DFT-r2SCAN predicts that Cd3Hg2Se2Te3 (Cm) (+1.6% biaxial strain in the (001) plane) has a distance from Cd to its farthest first-shell neighbor of 2.835 angstrom and a (001) out-of-plane strain of -1.312 %.
DFT-HSE06 gives AgAlCd2Se4 (Cm) (+1.5% uniaxial strain along [100]) a distance from Cd to its farthest first-shell neighbor of 2.761 angstrom and an average transverse strain of -0.503 %.
rVV10 predicts that C2H18CdN2O12S2 (P-1) (at 1.5 GPa) has a distance from Cd to its farthest first-shell neighbor of 2.314 angstrom and a volumetric strain of -3.874 %.
DFT-r2SCAN predicts that CdZnTe2 (Pna21) (-2.4% uniaxial strain along [001]) has a distance from Cd to its farthest first-shell neighbor of 2.835 angstrom and an average transverse strain of 0.635 %.
DFT-r2SCAN predicts that CdPb3SeTe3 (Cm) (+3% biaxial strain in the (001) plane) has a distance from Cd to its farthest first-shell neighbor of 3.443 angstrom and a (001) out-of-plane strain of -4.208 %.
DFT-HSE06 gives CdO7Si2Zr (C2) (-4.5% uniaxial strain along [100]) a distance from Cd to its farthest first-shell neighbor of 2.262 angstrom and an average transverse strain of 1.523 %.
DFT-HSE06 gives Cd3Mg2S3Se2 (Imm2) (+0.5% uniaxial strain along [001]) a distance from Cd to its farthest first-shell neighbor of 2.643 angstrom and an average transverse strain of -0.201 %.
DFT-HSE06 predicts that Ag2CdS2Se2Si (C2) (-1.6% uniaxial strain along [010]) has a distance from Cd to its farthest first-shell neighbor of 2.667 angstrom and an average transverse strain of 0.651 %.
DFT-HSE06 gives Cd4HgMgSe4Te2 (Pmm2) a distance from Cd to its farthest first-shell neighbor of 2.811 angstrom.
DFT-HSE06 gives Al4As3CdSbSe (Pm) (+0.75% biaxial strain in the (100) plane) a distance from Cd to its farthest first-shell neighbor of 2.760 angstrom and a (100) out-of-plane strain of -0.454 %.
DFT-HSE06 predicts that Be4CdS3Te2 (Imm2) has a distance from Cd to its farthest first-shell neighbor of 2.759 angstrom.
DFT-HSE06 gives BiCa2CdP (Cmc21) (-2.25% uniaxial strain along [100]) a distance from Cd to its farthest first-shell neighbor of 2.855 angstrom and an average transverse strain of 0.630 %.